Q: What does DFT-HSE06 give for Hf on Al's site next to Hf on Al's site in θ-Al2O3 [C2/m] (charge +1, spin 1/2, on the Al site with 6 O at a mean 1.93 Å and the Al site with 6 O at a mean 1.93 Å, about Cs symmetry, nucleus: Al with 4 O at 1.74 to 1.78 Å, 3.25 Å from the atom with the most spin, mean of 2 alike)?
A: The quadrupole coupling constant C_Q(²⁷Al) is 4.92 MHz, the electric field gradient asymmetry parameter is 0.60, the local spin population from Voronoi analysis is 0.003 electrons, the local s-channel spin population (PAW-sphere projection) is 0.001 electrons, the p-orbital spin population in the atom's PAW sphere is 0.001 electrons and the atomic d spin population ρ_d (PAW sphere) is 0.001 electrons.

Q: What does DD-PBE0 on HSE06 geometries give for Al on Zr's site next to Ta on Hf's site in HfZrO4 [Pc] (polar orthorhombic phase, Hf and Zr in alternate (001) planes, charge -1, spin 1/2, about C1 symmetry, nucleus: Al with 5 O at 1.82 to 2.06 Å, part of the defect, 3.86 Å from the atom with the most spin)?
A: The quadrupole coupling constant C_Q(²⁷Al) is 6.86 MHz and the local spin population from Voronoi analysis is 0.000 electrons.

Task: estimate the PBEsol on HSE06 geometries result for the complex formed by a hafnium-on-aluminum substitution and an interstitial hydrogen atom in AlN (charge +1, spin 1/2, about Cs symmetry, nucleus: Al with 4 N at 1.88 to 1.90 Å, 4.06 Å from the atom with the most spin) (remark: this charge is never the stable one).
Answer: quadrupole coupling constant C_Q(²⁷Al) 3.15 MHz and local spin population from Voronoi analysis 0.010 electrons